B2PN (space group P-4m2) was studied in r²SCAN, where its harmonic average of the effective mass of holes over crystal directions equals 0.275 mₑ.

Within r²SCAN, a 2D slab of In3GaS4 (strained -1% along both in-plane axes) is found to have a harmonic average of the effective mass of holes over crystal directions of 3.021 mₑ.

Within GGA-PBE, PbSi5C5Sn (space group P3) is found to have a harmonic average of the effective mass of holes over crystal directions of 0.452 mₑ.

Within GGA-PBE, a sheet of Mo2SeS3 (remark: doubtful) is found to have a harmonic average of the effective mass of holes over crystal directions of 0.584 mₑ.

Within PBE+D3(BJ), LiBeBi (space group P4/nmm) is found to have a harmonic average of the effective mass of holes over crystal directions of 0.152 mₑ.

Ba2TiSnO6 (space group P4/mmm) (-0.5% isotropic strain within the (001) plane) was studied in GGA-PBE (remark: doubtful), where its harmonic average of the effective mass of holes over crystal directions equals 1.323 mₑ.

SiC (space group P3m1) (external pressure of 3 GPa) was studied in RPBE, where its harmonic average of the effective mass of holes over crystal directions equals 0.563 mₑ. Experiment gives SiC (6H, P63mc) at ambient pressure a hole mass of 1 m_e (single overall value).

Within r²SCAN, PbLa2TiO6 (space group R32) (external pressure of 6 GPa) is found to have a harmonic average of the effective mass of holes over crystal directions of 1.984 mₑ.

Within GGA-PBE, alpha-cristobalite SiO2 (uniaxial [100] strain of +2.4%, laterally clamped) is found to have a harmonic average of the effective mass of holes over crystal directions of 1.676 mₑ.

Within vdW-DF-cx, B5AlN6 (space group P31m) is found to have a harmonic average of the effective mass of holes over crystal directions of 0.748 mₑ.

Within GGA-PBEsol, Zn8S5Se3 (space group P3m1) (-1% uniaxial strain parallel to [1-100]) is found to have a harmonic average of the effective mass of holes over crystal directions of 0.395 mₑ, an energy difference ΔE with respect to the unstrained lattice of 0.616 meV atom⁻¹ and a σ (uniaxial, tension positive) of -0.835 GPa.

Ag2ClI (space group P3m1) was studied in LDA, where its harmonic average of the effective mass of holes over crystal directions equals 0.434 mₑ.